Simulation summary

Crystal & Symmetry & Theory & Density of states N(E) averaged over approximately E$_{F}$ ± 0.4 eV [states/eV per atom] \\
\hline
Mo2Cr3Fe & R-3m & r²SCAN & 1.270 \\